DFT results

r²SCAN predicts that B2 YbZn has a net moment of 0.0 μB/atom.

r²SCAN gives Au<sub>2</sub>InPb<sub>3</sub> (P-4m2) a net moment of 0.0 μB/atom.

HSE06 gives SCl<sub>4</sub> (P2/c) a computed least direct gap of 3.55 eV.

r²SCAN predicts that TaH<sub>3</sub>As<sub>2</sub>O<sub>9</sub> (Cc) has a computed least direct gap of 4.51 eV.

r2SCAN+rVV10 gives Ag<sub>2</sub>ZnCl<sub>6</sub> (P1) a largest atomic moment of 0.31 μB, a magnetisation of 0.00 T and a lead of parallel spins over the best other order of -16 meV per magnetic atom.

r²SCAN predicts that YCuAl<sub>3</sub> (I4mm) has a phonon-limited resistivity at 300 K along the best direction in r2SCAN of 10.09 μΩ cm, a ratio of the highest to the lowest resistivity by direction in r2SCAN of 1.82, a phonon-limited resistivity at 77 K by Ziman's formula in r2SCAN of 1.66 μΩ cm, a rise of the phonon-limited resistivity with temperature at 300 K in r2SCAN of 0.378 % per K, a Drude lifetime of the electrons at 300 K in r2SCAN of 18.8 fs and a plasma energy in r2SCAN of 4.69 eV.

the learned potential PET-MAD predicts that RhBe<sub>2</sub> (I4/mmm) has a height above the crystal of the lowest other structure found, in a learned potential at its own relaxed structures of -30 meV per atom.

r²SCAN gives K4P3H7 (R3) a density of 1.38 g/cm³, an energy above competing phases of 32 meV/atom and a cohesive energy of 2.45 eV/atom.

r2SCAN, of the electrons alone gives NaZrNSe (Pmmn) a refractive index of 2.533 and a birefringence of 0.505.

r²SCAN gives zinc-blende InP (F-43m) a computed band gap of 1.0 eV. Measurements on InP (F-43m) find a band gap of 1.35 eV (300 K).

r²SCAN predicts that Mg2RuH2 (I4/mmm) has a computed least direct gap of 0.23 eV.

r²SCAN predicts that Lu<sub>3</sub>Ru<sub>2</sub>Ge<sub>3</sub> (Cmcm) has a volume of 19 Å³/atom.

r²SCAN gives VMnCo<sub>3</sub>Sn (P-3m1) an energy of formation of -0.1 eV/atom.

r2SCAN with spin-orbit coupling gives Pb3In2Se3Cl2 (R3m) a share of the conduction edge's spins on one axis in r2SCAN of 50 %, a spin splitting at the conduction edge in r2SCAN of 149 meV, a share of the valence edge's spins on one axis in r2SCAN of 50 %, a spin splitting at the valence edge in r2SCAN of 44 meV and a Rashba coefficient of the conduction edge in r2SCAN of 2.29 eV Å.

r²SCAN gives YTh (P-6m2) a computed band gap of 0.0 eV.

PBEsol gives Ra2RhH4 (I4/mmm) an energy of formation of -0.5 eV/atom.